Calculated properties

[r2SCAN+rVV10] alpha-cristobalite SiO2 (101) surface carrying 4.9 × 10¹⁴ single silanols/cm², band of the O-H stretch of weakly hydrogen-bonded OH bonded to Si (the higher in wavenumber of 2 such; one mode per cell) at the reacting site before the step Hf-O-H* + AlMe3 → Hf-O-AlMe2* + CH4 (earlier: HfCl4 binds at O-H and loses Cl as HCl, then H2O replaces the grafted group's Cl with OH, releasing HCl (three times)), 1.6 nm² surface cell (remark: such values missed their lab check in r2SCAN+rVV10): band position (harmonic approximation) = 3777 cm⁻¹, harmonic wavenumber ν̃ of the deuterated analogue (D instead of H) = 2751 cm⁻¹
[r2SCAN+rVV10] Mo(110) bearing 0.5 ML O at threefold hollow sites in a (2×1) arrangement, band of the Mo-N stretch of NH2 bonded to Mo and N (mixed with the skeletal bend at NH bonded to two Mo and N; one mode per cell) at the reacting site after the step N2H4 → NHNH2* + H* (N2H4 dissociates at a bond to H), 1.1 nm² surface cell (remark: such values missed their lab check in r2SCAN+rVV10; the product may have lower forms): band position (harmonic approximation) = 403 cm⁻¹, harmonic wavenumber ν̃ of the deuterated analogue (D instead of H) = 372 cm⁻¹
[r2SCAN+rVV10] amorphous Si3N4 with 4.3 F and 4.3 NH per nm², band of the N-H stretch of NH bonded to two Si (2 modes per cell), 1.2 nm² surface cell (remark: such values missed their lab check in r2SCAN+rVV10; one small patch, and a learned potential made the glass): mean harmonic wavenumber weighted by IR intensity = 3576 cm⁻¹, anharmonic wavenumber estimated from a Morse potential = 3418 cm⁻¹, harmonic wavenumber ν̃ of the deuterated analogue (D instead of H) = 2618 cm⁻¹
[HSE06 at r2SCAN's lattice] zinc-blende SiGe (space group F-43m), B on Ge's site next to Sb on Si's site, an ordered alloy, charge 0, C3v symmetry, local vibrational mode: the 2nd highest of 3: harmonic frequency calculated in the 64-atom host supercell with one k-point = 520 cm⁻¹